First-principles data

Ba3As2S8 in P-3m1, no. 164 was studied in r²SCAN+rVV10, where its energy separation ΔE to the next valence band equals 0.21 eV. Within r²SCAN+rVV10 shifted to the HSE06 gap, Sr3BiP in Pm-3m, no. 221 is found to have a static refractive index n(0) of 3.41, an ε_∞ of 11.7, a refractive index at 589 nm of 3.52, an energy at which direct absorption first reaches 1 per micrometre of 0.51 eV, a calculated onset–gap separation (E_onset − E_gap) of 0.12 eV and an energy at which direct absorption first reaches 10 per micrometre of 1.38 eV. Within r²SCAN+rVV10, C14H21NO3 in P21, no. 4 is found to have an electron effective mass m_e* along the b direction of 4.9 mₑ and a m_e* along a of 27 mₑ. Au7Sn3 in C2/m was studied in r2SCAN, where its unscreened intraband plasma energy equals 5.82 eV, its lowest principal unscreened plasma frequency equals 5.41 eV, its energy of the lowest-lying plasmon equals 10.04 eV, its LSPR quality factor −ε′/ε″ (λ = 633 nm) equals 0.91, its solar-weighted absorptance of an optically thick sample equals 24 % and its visible light transmission (VLT) through a 10 nm film equals 20 %. Within r²SCAN+rVV10 shifted to the HSE06 gap, RhSCl in P3m1 is found to have a calculated onset–gap separation (E_onset − E_gap) of 0.31 eV, an energy at which direct absorption first reaches 10 per micrometre of 2.83 eV, an α_direct at λ = 589 nm of 0.00 per μm and an ideal solar cell efficiency η (thickness L = 0.5 μm, direct absorption) of 7.4 %. Within r²SCAN shifted to the HSE06 gap+SOC, Li4I3Br in Pmn21, no. 31 is found to have a refractive index along the a axis at 589 nm of 1.82, an index of refraction for b-polarized light (589 nm) of 1.82 and a refractive index at 589 nm for light polarized along c of 1.83. Within r2SCAN, La2Pd3Si in Fmmm, no. 69 is found to have a spectral extent of optical hyperbolicity of 0.00 eV and an avg. Im ε_inter for λ from 800 to 2500 nm of 39. Within r2SCAN, Pd8InGe2 in C2/m is found to have a volume-normalized absorption cross section of a small nanosphere in water (400–700 nm) of 21 μm²/μm³ and a volume-normalized absorption cross section of a small nanosphere in water (700–1350 nm) of 5.3 μm²/μm³. Within r2SCAN, YRhAgIn in F-43m is found to have an ω_p of 5.41 eV, an RMS Fermi velocity of 6.24 ×10⁵ m/s and a ρλ of 10.7 ×10⁻¹⁶ Ω m². La3SbP in Pnma, no. 62 was studied in r²SCAN+rVV10, where its mean net atomic charge of La from Bader analysis equals 1.23 e, its mean net atomic charge of Sb from Bader analysis equals -1.80 e and its mean net atomic charge of P from Bader analysis equals -1.90 e. MnAsO4 in Cc was studied in r²SCAN+U shifted to the HSE06 gap, where its refractive index at 589 nm for light polarized nearly perpendicular to the ab plane equals 2.05, its index of refraction for b-polarized light (589 nm) equals 2.08 and its index of refraction at 589 nm along a principal axis tilted 6° from a equals 2.42. Within r2SCAN, Cu3Pt4O12 in Im-3, no. 204 is found to have a net spin moment of 0.00 μB per atom. Within r2SCAN, Cr4AlC2P in P-6m2 is found to have a net spin moment of 0.00 μB per atom. ZnRhF6 in R-3, no. 148 was studied in r2SCAN, where its mean local plus induced spin moment per Rh atom equals 1 μB. CaCu3Ga2Ta2O12 in Pn-3, no. 201 was studied in r²SCAN+U, where its asymmetry parameter η of the Ga EFG tensor equals 0.00, its Ga quadrupolar coupling constant C_Q (absolute value) equals 2.02 MHz, its max. NQR freq. (Ga) equals 1.01 MHz, its V_zz(Ta) equals -4.39 ×10²¹ V/m², its asymmetry parameter η of the Ta EFG tensor equals 0.00 and its Ta quadrupolar coupling constant C_Q (absolute value) equals 337 MHz. Within r2SCAN, BaCu2Al in R-3m, no. 166 is found to have a bulk modulus K of 54 GPa.